Cu on Pd(100), at 300 K and 0.02 ML/s by GGA-PBE → descent barrier 0.503 eV
Ag deposited on Pd(100) at 252 K and 0.01 ML/s by VASP (PBE) → descent barrier 0.469 eV, log10 of the islands per cm² 12.64, seed left bare at 1 ML 20.8 %, atoms swapped into the seed 0.0 %
Au deposited at 345 K and 0.05 ML/s on Pd(100) under −2% strain by VASP (PBE) → descent barrier 0.488 eV, log10 of the islands per cm² 12.28, seed left bare at 1 ML 1.64 %, atoms swapped into the seed 0.0 %
homoepitaxial growth of Ag on Ag(100) strained by −2%, at 210 K and a flux of 0.1 ML s⁻¹ by VASP (PBE) → descent barrier 0.560 eV, log10 of the islands per cm² 13.13, seed left bare at 1 ML 29.0 %, atoms swapped into the seed 0.0 %